Calculated properties

hexagonal GeI₂ in P6₃mc, nanosheet, 1L
functional: rVV10
E_vac − E_CBM: 3.95 eV

Sr2Ca2In2N in I41/amd, (110) surface, 7.3 Å film
functional: DFT (r2SCAN)
vacuum work function: 2.44 eV

hexagonal Ag₄Mg₆Ba in P6̄m2, Ca atom occupying a Mg lattice site (11-fold site), 1 in every 18 substituted
functional: DFT (r2SCAN)
a-axis length: 8.051 Å
c: 4.548 Å
mean distance between the dopant and its 11 nearest neighbours: 3.208 Å
relative change in volume per atom: 2.004 %

rhombohedral Cu₆Pt in R3̄m, neutral vacant Cu site (site 1 of 3), 28 atoms per supercell
functional: DFT (r2SCAN)
mean outward displacement of first-shell atoms from the defect site: -0.047 Å
greatest distance moved by any host atom: 0.204 Å

monoclinic Cu₄Ni₃Hf₂(001) surface in C2/m, film thickness 18.1 Å
functional: r²SCAN+rVV10
electronic density of states near the Fermi level (within about 0.2 eV): 0.489 states/eV per atom

rhombohedral YLa₂B₆ in R3̄m
functional: PET-OMat-S (machine-learned potential)
formation energy from the elements: -0.29 eV per atom

Ag5Au3 in Pmm2
functional: DFT (r2SCAN)
electronic density of states near the Fermi level (within about 0.4 eV): 0.271 states/eV per atom

trigonal Cs₂SiH₆ in P3̄m1
functional: PBEsol+D3
remark: doubtful: it includes the strain energy of another functional's geometry
formation energy from the elements: -0.38 eV per atom

orthorhombic Ga₄Au₃Sr₂Sb in C222
functional: DFT-PBEsol
c: 10.97 Å

tetragonal InPd₄La₂Si₃ in P4̄m2
functional: r²SCAN-L
electronic density of states near the Fermi level (within about 0.4 eV): 0.567 states/eV per atom

tetragonal NiMgN in P4/mmm
functional: PBEsol+DMFT
maximum PM-phase persistent d-shell moment: 0.241 Bohr magnetons
highest instantaneous on-site magnetic moment of the d electrons: 1.039 Bohr magnetons
m*/m_band: 1.690

tetragonal Ga₉Hf₂Sc in P4/mmm, neutral Sc interstitial, 48 atoms per supercell
functional: DFT (r2SCAN)
greatest distance moved by any host atom: 0.547 Å

ZnCoFe, thin (110)-oriented layer, thickness ≈ 10 Å, Ni substituted for the outermost Co
functional: DFT (r2SCAN)
net spin moment: 1.32 Bohr magnetons per atom

Th3P4-type U₃Sb₄, Zr atom occupying a U lattice site, 1 in every 12 substituted
functional: DFT (LDA)
remark: doubtful: the moment doesn't fit the electron count, so bands are partly filled on this k-mesh
calculated gap between the highest occupied and lowest unoccupied levels: 0.000 eV

chalcopyrite GaAgSe₂
functional: MN12-SX
calculated largest eigenvalue gap in the neighborhood of the Fermi level: 1.403 eV
calculated gap between the highest occupied and lowest unoccupied levels: 1.403 eV
experiment: band gap 1.8 eV

tetragonal La₄Ba₂As₃N₂ in I4/mmm
functional: DFT (r2SCAN)
formation energy from the elements: -1.48 eV per atom

rhombohedral Zn₂HgS₃ in R3, Te atom occupying a S lattice site (site 2 of 4), 1 in every 24 substituted
functional: r²SCAN+SOC
energy of substitution: 0.82 eV

Ti2Ag5 in I4/mmm, (110) surface, 6.1 Å film
functional: hybrid DFT (HSE06)
electronic density of states near the Fermi level (within about 0.2 eV): 0.664 states/eV per atom

monoclinic PtSn₂NbTe₈ in P2/m
functional: SCAN+rVV10
electronic density of states near the Fermi level (within about 0.4 eV): 0.535 states/eV per atom

antiperovskite SnBa₃O in Pm3̄m
functional: HISS
calculated gap between the highest occupied and lowest unoccupied levels: 0.000 eV

tetragonal Pd₆HfSc in P4/mmm, Au atom occupying a Pd lattice site (next to 4 Hf and 8 Pd), 1 in every 24 substituted
functional: DFT-PBEsol
remark: doubtful: the average over energy may be far from the value at the Fermi level itself, and can even change the other way
electronic density of states near the Fermi level (within about 0.4 eV): 0.245 states/eV per atom

trigonal PbAl₂La₂Ge₃ in P3m1
functional: DFT (r2SCAN)
polycrystalline longitudinal sound velocity: 3.674 km s⁻¹
S-wave velocity of the polycrystalline material: 1.682 km s⁻¹
elastic Debye temperature θ_D: 192.7 K

cubic FrAt(110) surface in Pm3̄m, film thickness 9.9 Å
functional: DFT (r2SCAN)
E_surf: 0.13 J/m2

tetragonal PbSe₂ in I4/mcm, Lu atom occupying a Pb lattice site, dopant: Lu, 25%
functional: DFT (r2SCAN)
a-axis length: 6.396 Å
c: 7.621 Å
mean distance between the dopant and its 8 nearest neighbours: 2.963 Å
relative change in volume per atom: -4.749 %

ZnAl2O4 spinel in Fd-3m, P substituting for O, 1 in 16
functional: DFT-PBEsol
energy of substitution: 8.27 eV

orthorhombic VS₂ in Cmce, nanosheet, 1L
functional: r²SCAN+D3(BJ)
net spin moment: 0.33 Bohr magnetons per atom

tetragonal In₂Ir(100) surface in I4/mcm, film thickness 12.8 Å
functional: GAM
electronic density of states near the Fermi level (within about 0.2 eV): 0.490 states/eV per atom

Nb10Ga6C in P-31m
functional: mTASK
electronic density of states near the Fermi level (within about 0.4 eV): 0.491 states/eV per atom

Rb2VF2Cl4 in C2/m, (110) surface, 22.4 Å film
functional: hybrid DFT (HSE06)
E_surf: 0.06 J/m2

cubic Cu₂YLa(110) surface in Fm3̄m, film thickness 12.4 Å
functional: MS-B86bl
vacuum work function: 2.74 eV

Mo2C in P-31m, B substituting for C (site 1 of 2), 1 in 9
functional: DFT-PBEsol
electronic density of states near the Fermi level (within about 0.4 eV): 0.619 states/eV per atom

Y3Pd2Si3 in P21/m
functional: DFT-PBEsol
electronic density of states near the Fermi level (within about 0.4 eV): 0.498 states/eV per atom